Calculated properties

In₂Ga₂Al₂Sb₅As (Pm)
functional: DFT (PBEsol)
mixing enthalpy with respect to Pm InGaAlAs₃ and Pm InGaAlSb₃: 18.80 meV per atom